Calculated properties

Q: What does ωB97M-V//ωB97X-D3(BJ) give for F atom elimination from HfOF₂ upon gas-phase electron capture to leave the HfOF⁻ anion (remark: not checked against measurements)?
A: The thermochemical onset at 0 K is 4.47 eV.

Q: What does ωB97M-V//ωB97X-D3(BJ) give for the electron-attachment-induced cleavage of vapor-phase PtOBr₂ into neutral PtOBr and the atomic bromine anion (remark: not checked against measurements; a ground state's spin is unsure; spin-contaminated)?
A: The thermochemical onset at 0 K is -1.61 eV.

Q: What does PBE0-D3(BJ)//ωB97X-D3(BJ) give for the gas-phase dissociative ionization e⁻ + Re(NMe2) → Re⁺ + NMe2 + 2 e⁻ (remark: not checked against measurements)?
A: The thermochemical onset at 0 K is 9.81 eV.

Task: estimate the PBE0-D3(BJ)//ωB97X-D3(BJ) result for the gas-phase dissociative ionization e⁻ + BMe2(OEt) → BMe2 + OEt⁺ (rearranged) + 2 e⁻ (remark: not checked against measurements).
Answer: thermochemical onset at 0 K 11.97 eV

Task: estimate the PBE0-D3(BJ)//ωB97X-D3(BJ) result for the gas-phase dissociative electron attachment e⁻ + AlCl2(NSi2H6) → AlCl(NSi2H6)⁻ + Cl (remark: not checked against measurements).
Answer: thermochemical onset at 0 K 2.80 eV

Q: What does B2GP-PLYP-D3(BJ)//ωB97X-D3(BJ) give for electron-impact ion-pair formation from gas-phase SiF₂ClBr giving SiF₂Cl⁺ and Br⁻ (remark: not checked against measurements)?
A: The thermochemical onset at 0 K is 9.39 eV.

Task: estimate the B2GP-PLYP-D3(BJ)//ωB97X-D3(BJ) result for the gas-phase dissociative ionization e⁻ + SiH3(vinyl) → SiH3 + C2H3⁺ + 2 e⁻ (remark: not checked against measurements).
Answer: thermochemical onset at 0 K 12.63 eV

Q: What does CCSD(T)//ωB97X-D3(BJ) give for F atom elimination from SeOF₄ upon gas-phase electron capture to leave the SeOF₃⁻ anion (remark: not checked against measurements)?
A: The thermochemical onset at 0 K is -1.88 eV.